{"compound": "orthorhombic N2OSi2", "system": "migration of the nickel interstitial, +1 charge state, unpaired electrons: 1", "method": "r2SCAN", "energy barrier for migration along [0 0 1] [eV]": 0.18, "diffusion barrier in the (1 0 0) plane (upper limit) [eV]": 2.64}
{"compound": "CsCl-type PtSc(111) surface", "system": "terminated by a half-occupied layer of Sc over Pt", "method": "r2SCAN", "isotropic part of the surface stress tensor (positive for tension) [N/m]": 1.6}
{"compound": "ISe4Tc3", "space_group": "P21/c", "system": "O_I defect", "method": "r2SCAN+rVV10 with HSE06 band edges", "unpaired electron count at charge 0": 1, "unpaired electron count at charge -1": 0.00}
{"compound": "S2Sc2Se(010) surface", "space_group": "Immm", "system": "terminated by S2Sc2Se over S2Sc2Se, from the bulk band edges", "method": "HSE06", "electron affinity [eV]": 4.10}
{"compound": "AlFeLa3S7(11-20) surface", "space_group": "P63", "system": "terminated by La over La, from the bulk band edges", "method": "HSE06", "VBM depth below vacuum [eV]": 4.38}
{"compound": "ordered MgTe0.25Se0.5S0.25(001) surface", "space_group": "P-4m2", "system": "terminated by a half-occupied layer of Te over Mg, from the bulk band edges", "method": "r2SCAN+rVV10", "VBM depth below vacuum [eV]": 7.19}
{"compound": "cation-ordered orthorhombic N2TiZn(110) surface", "system": "terminated by TiN over N", "method": "r2SCAN", "position of filled surface states above the valence band edge [eV]": 0.47, "unoccupied surface-state depth (Ec − Ess) [eV]": 0.33, "isotropic part of the surface stress tensor (positive for tension) [N/m]": 1.6}
{"compound": "PtGeSeS2", "space_group": "C2/m", "system": "(100) surface, ending in S over PtS", "method": "r2SCAN+rVV10", "surface formation energy [J/m^2]": 0.18}